First-principles data

Calculations on a surface Zn atom (bonded to 3 O, and to O of the adsorbate; 1.6 Å below the adsorbate-free surface's top heavy atom) beside adsorbed atomic O on clean a-InGaZnO₄ slab (adsorbate coverage of 0.86 per nm²) with HSE06 ΔSCF on r2SCAN+rVV10 geometries (remark: its lab check passed, but had no case like this; one small patch, and a learned potential made the glass; its calibration, in a metal, may not carry over; a bond of the surface opens) yield an EB(Zn 2p3/2) (adsorbate-free surface E_vac = 0, calibrated to one experimental line) of 1028.07 eV.
With PBEsol ΔSCF on r2SCAN+rVV10 geometries, we obtain for a surface Zn atom (bonded to 3 O, and to C of the adsorbate; 1.1 Å below the adsorbate-free surface's top heavy atom) beside reacted GaMe3 (split into C2H6Ga (on O) and CH3 (on Zn)) on hydroxylated wurtzite ZnO(0001), with 5.6 bridging OH per nm² (coverage 0.92 per nm²) (remark: its lab check passed, but had no case like this; the slab has an unscreened polarization field; the slab's own field lowers the top's lines by roughly 0.2 eV against the substrate's; its calibration, in a metal, may not carry over; other products may be lower) an EB(Zn 2p3/2) (adsorbate-free surface E_vac = 0, calibrated to one experimental line) of 1023.81 eV.